First-principles data

orthorhombic Au$_3$Ba$_6$Sb [Amm2] by r²SCAN → bulk modulus 24 GPa
orthorhombic AgRb$_2$S$_4$Ta [Fddd] by r²SCAN → electronic permittivity by r2SCAN 3.85
orthorhombic BaIn$_2$Sb$_4$ [Pnma] by r²SCAN+rVV10 → bulk modulus 38 GPa
tetragonal GeSmTi [I4/mmm] by r²SCAN → bulk modulus 86 GPa
rhombohedral Ga$_3$GeNi$_4$ [R3] by r²SCAN → calculated band gap 0.00 eV
Y3CuGe3 [C2/m] by r²SCAN → energy of formation -0.85 eV per atom
tetragonal N$_5$Na$_3$W$_2$ [I4$_1$] by an optimally tuned hybrid with spin-orbit coupling → calculated band gap 3.57 eV
CaSiF6 [Fm-3m] by r²SCAN → net moment 0.00 μB per atom
monoclinic S$_3$SbSc [P2$_1$/m] by HSE → calculated least direct gap 1.71 eV
tetragonal Cd$_2$InNaTe$_4$ [I-42m] by r²SCAN+rVV10 → calculated band gap 1.38 eV
rhombohedral Co$_3$Ru$_4$ (01-12) surface [R-3m] by r²SCAN → work function 4.68 eV
Ba7Bi3O2 [I4/mmm] by r²SCAN+rVV10 → calculated band gap 0.00 eV